compound, symmetry, system, theory, remark, result
wurtz-stannite Ag₂CdSiS₄, -, S on the Cd site, hybrid DFT (HSE06), further charges may be stable, transition level (0/2-) above Ev 1.34 eV; transition level (0/2-) below Ec 0.86 eV
orthorhombic BaCrF₅, P2₁2₁2₁, -, r²SCAN+U, -, net spin moment 0.00 μB per atom
monoclinic CuGaTeSe (010) surface, Cc, "Cu-terminated, with GaTeSe beneath, from the bulk band edges", r²SCAN+rVV10, -, conduction band minimum below the vacuum level 4.25 eV
TiAl3, I4/mmm, dilute Pt solute, DFT (r2SCAN), it replaces Al; with a chemical potential of -0.34 eV for the replaced atom, dissolution energy from the elemental solute -1.80 eV
bulk 2H-WS₂, -, "vacancy-mediated Cl diffusion on the S sublattice, q=+1", RPA+ on HSE06's orbitals, At the highest saddle the closed shell isn't the lowest electronic state; The program warned of gap_may_close; this method missed its lab check, diffusion barrier (at least along [1 0 0]) 3.18 eV
trigonal Sr₃Cr₂MoO₉ (01-11) surface, P-3m1, "Sr₃O₃-terminated, with Cr₂MoO₆ beneath, from the bulk band edges", hybrid DFT (HSE06), -, VBM depth below vacuum 4.04 eV
Mg2PdF8, C2/m, "(001) surface, ending in 2 F over MgF2", DFT (r2SCAN), -, surface energy per unit area 0.27 J/m²
B1 AlN (100) surface, -, "AlN-terminated, with AlN beneath", DFT (r2SCAN), -, surface energy per unit area 1.54 J/m²
Pt2CuZn, I4/mmm, "(101) surface, ending in half a plane of Pt over Zn", DFT (r2SCAN), -, work function Φ 4.79 eV
LaNi4B, P6/mmm, "(10-10) surface, ending in La2Ni2 over NiB and, on the other side, ending in NiB over 4 Ni", DFT (r2SCAN), -, "average surface energy of the two slab faces 1.86 J/m²; average of the principal surface stresses (mean of both faces, tension positive) 2.1 N/m"
GaN, -, Sc at the Ga position next to a Ga interstitial, hybrid DFT (HSE06), Sc_Ga–Ga_i(+1) has rearranged away from the named sites, net magnetic moment of the defect with charge +1 0 μB
1T-SnSe2, P-3m1, "(01-13) surface, ending in Se over Sn", r²SCAN+rVV10, -, "Se surface-atom displacement along the outward normal, referenced to the slab center -0.11 Å"
orthorhombic CsAgCl₂, -, vanadium at the Ag position, r²SCAN+rVV10 with HSE06 band edges, -, emission bandwidth at room temperature for electron capture by a center of charge +2 0.51 eV
Sr2Pd, Pnma, "(001) surface, ending in Sr over Pd, Sr and Sr", DFT (r2SCAN), -, surface energy per unit area 0.44 J/m²
monoclinic La₂Ti₃O₉ (31-1) surface, C2/m, "Ti₃O₆-terminated, with La₂O₃ beneath and, on the other side, La₂O₃-terminated, with Ti₃O₆ beneath", DFT (r2SCAN), -, "average surface energy of the two slab faces 1.08 J/m²; energy of occupied surface states above the valence band maximum 0.63 eV; average of the principal surface stresses (mean of both faces, tension positive) 1.3 N/m"
cubic Mg₃ZnSe₄, P-43m, "Li at the Zn position, at the allowed chemical potentials that minimize its formation energy", r²SCAN+rVV10 with HSE06 band edges, further charges may be stable, energy of defect formation with the Fermi level at the gap centre 0.18 eV